Simulation summary

MgCd₂MnS₄ in Pm, No. 6
functional: HSE06
net magnetic moment μ: 0.62 μB per atom

GaLuO₃ in Imm2, No. 44
functional: HSE06@PBE
computed energy gap: 5.09 eV

Ge₂SSe in R3̄m, No. 166
functional: PBE
bulk elastic modulus: 61 GPa

CoRuCu in P3m1, No. 156
functional: SCAN
computed energy gap: 0.00 eV